According to optB88-vdW on rev-vdW-DF2 geometries, an ordered monolayer of the thiol C11H24S (R-SH → RS* + H*, R = undecyl, H* on a surface anion) on uncoated AlN(101̄0) substrate (remark: not checked against measurements; a small difference, which magnifies errors) has a grafting energy per additional molecule between grafting densities of 2.59 and 3.24 nm⁻² (negative = favourable) of -4.3 eV and a grafting energy per additional molecule between grafting densities of 3.24 and 4.32 nm⁻² (negative = favourable) of -4.2 eV.

According to BEEF-vdW on rev-vdW-DF2 geometries, an ordered monolayer of the carboxylic acid C9H18O2 (R-COOH → RCOO* + H*, R = octyl, H* on a surface anion) on bare anatase TiO₂(101) slab (remark: not checked against measurements; a small difference, which magnifies errors) has a grafting energy per additional molecule between grafting densities of 3.45 and 5.17 nm⁻² (negative = favourable) of -0.8 eV.

At the rev-vdW-DF2 level, an ordered monolayer of the phosphonic acid C11H26NO3P (R-PO(OH)2 → RPO3H* + H*, R = 11-aminoundecyl, H* on a surface anion) on bare GaN(10-10) (remark: not checked against measurements; a small difference, which magnifies errors; at one density or more, protons moved, so the layer isn't quite the equation's product) shows a grafting energy per additional molecule between grafting densities of 2.43 and 3.04 nm⁻² (negative = favourable) of -6.4 eV and a grafting energy per additional molecule between grafting densities of 3.04 and 4.06 nm⁻² (negative = favourable) of -2.8 eV.

According to r²SCAN+rVV10 on rev-vdW-DF2 geometries, an ordered monolayer of the sulfonic acid C18H38O3S (R-SO3H → RSO3* + ½ H2, R = octadecyl) on uncoated TiN(100) substrate (remark: not checked against measurements; a small difference, which magnifies errors) has a grafting energy per additional molecule between grafting densities of 3.20 and 3.74 nm⁻² (negative = favourable) of -4.2 eV and a grafting energy per additional molecule between grafting densities of 3.74 and 4.48 nm⁻² (negative = favourable) of -4.9 eV.